DFT results

In experiments on Ta (Im-3m), the mean surface energy is 2.5 J/m² (solid at melting point). the (110) β-Ta surface [P4₂/mnm] was studied in GGA-PBEsol, where its surface energy equals 2.80 J/m2.
Be₂Si₂As₃P [C2] was studied in r²SCAN, where its density equals 3.73 g/cm³, its energy above competing phases equals 4 meV/atom and its cohesive energy equals 3.95 eV/atom.
Within r²SCAN, PuNiGa [P6̄2m] is found to have a density of 11.75 g/cm³, an energy above competing phases of -38 meV/atom, a cohesive energy of 4.08 eV/atom and a states at Fermi level of 0.83 per eV per atom.
Within r²SCAN, ZnGaPS [P3m1] is found to have an electronic permittivity by r2SCAN of 7.36.